At the r2SCAN level, tetragonal Y$_5$PdIn$_4$ in #123 shows a d ln μ/d ln V of the magnetic moment μ of 0.39 and a bulk modulus B of 66.5 GPa. According to r2SCAN, cubic Ba$_2$ScGeO$_6$ in #225 has a d ln μ/d ln V of the magnetic moment μ of 0.32 and a bulk modulus B of 154 GPa. At the r2SCAN level, tetragonal Ti$_5$Co$_4$Al in #123 shows a d ln μ/d ln V of the magnetic moment μ of 1.48 and a bulk modulus B of 150 GPa. At the r2SCAN level, monoclinic TiMn$_2$P$_{12}$ in #15 shows a d ln μ/d ln V of the magnetic moment μ of 2.64 and a bulk modulus B of 127 GPa. According to r2SCAN, monoclinic Hf$_2$Zr$_3$Co$_2$ in #12 has a d ln μ/d ln V of the magnetic moment μ of 3.64 and a bulk modulus B of 110 GPa. At the r2SCAN level, Ca5Al3 in I4/mcm shows a d ln μ/d ln V of the magnetic moment μ of 0.44 and a bulk modulus B of 30.1 GPa. When Y (P63/mmc) is measured, the bulk modulus is 41 GPa (293 K, adiabatic). According to r2SCAN, Sm-type Y in R-3m has a d ln μ/d ln V of the magnetic moment μ of 0.42 and a bulk modulus B of 40.9 GPa. According to r2SCAN, tetragonal YFe$_2$GeP in #107 has a d ln μ/d ln V of the magnetic moment μ of 0.65 and a bulk modulus B of 125 GPa. At the r2SCAN level, HfFeAl5 in P4/mmm shows a d ln μ/d ln V of the magnetic moment μ of 4.35 and a bulk modulus B of 111 GPa. At the r2SCAN level, cubic Ba$_2$HoReO$_6$ in #225 (remark: 4f moments left out) shows a d ln μ/d ln V of the magnetic moment μ of 0.38 and a bulk modulus B of 158 GPa. According to r2SCAN, hexagonal EuTl$_3$ in #194 has a d ln μ/d ln V of the magnetic moment μ of 0.09 and a bulk modulus B of 35.5 GPa. At the r2SCAN level, YbC2 in I4/mmm shows a d ln μ/d ln V of the magnetic moment μ of -1.97 and a bulk modulus B of 76.6 GPa. According to r2SCAN, tetragonal TiNi$_{14}$Ga in #123 has a d ln μ/d ln V of the magnetic moment μ of 1.25 and a bulk modulus B of 209 GPa. According to r2SCAN, Co3In2S2 in R-3m has a d ln μ/d ln V of the magnetic moment μ of 2.56 and a bulk modulus B of 87.4 GPa. According to r2SCAN+U, triclinic Mn$_2$TiV$_3$(PO$_4$)$_6$ in #1 has a d ln μ/d ln V of the magnetic moment μ of 0.13 and a bulk modulus B of 140 GPa. At the r2SCAN level, NiFe2S4 in Fd-3m shows a d ln μ/d ln V of the magnetic moment μ of 2.14 and a bulk modulus B of 109 GPa. According to r2SCAN, NbNiGe2 in P4/nmm has a d ln μ/d ln V of the magnetic moment μ of 0.61 and a bulk modulus B of 163 GPa. According to r2SCAN, monoclinic La$_3$Fe$_2$Al$_3$ in #12 has a d ln μ/d ln V of the magnetic moment μ of 0.99 and a bulk modulus B of 52.1 GPa. According to r2SCAN, cubic MnNiRhIn in #216 has a d ln μ/d ln V of the magnetic moment μ of 0.35 and a bulk modulus B of 158 GPa. According to r2SCAN, orthorhombic Mn$_3$CAs in #63 has a d ln μ/d ln V of the magnetic moment μ of 1.11 and a bulk modulus B of 92.3 GPa. According to r2SCAN, ScTaNi2Pt4 in Pmm2 has a d ln μ/d ln V of the magnetic moment μ of 9.17 and a bulk modulus B of 219 GPa. According to r2SCAN+rVV10, orthorhombic ordered Ba$_{2.5}$Sr$_{2.5}$Bi$_3$ in #38 has a d ln μ/d ln V of the magnetic moment μ of 0.01 and a bulk modulus B of 27.6 GPa. According to r2SCAN+U, trigonal AgNi$_3$O$_2$F$_6$ in #164 has a d ln μ/d ln V of the magnetic moment μ of -0.51 and a bulk modulus B of 58.4 GPa. According to r2SCAN+U, tetragonal Sr$_2$FeO$_4$ in #139 has a d ln μ/d ln V of the magnetic moment μ of 0.22 and a bulk modulus B of 126 GPa.